First-principles data

GLLB-SC gives cubic spinel zinc gallate (under an applied pressure of 1.5 GPa) a calculated smallest direct gap of 4.868 eV. DFT-HSE06 gives Mg$_3$Rh$_2$PdIn$_3$ (space group P$\bar{6}$2m, hexagonal) a volume of 17.7 Å³ per atom. DFT-PBEsol gives LiScAuGa (space group F$\bar{4}$3m, cubic) an elastic constant C44 of 86.27 GPa, a Poisson's ratio (Hill average) of 0.272, a longitudinal speed of sound in a polycrystal of 4.535 km/s, a transverse speed of sound in a polycrystal of 2.537 km/s and an elastic Debye temperature of 334.2 K. DFT-r2SCAN predicts that TaNbVN$_3$ (space group Amm2, orthorhombic) has a volume of 10.1 Å³ per atom.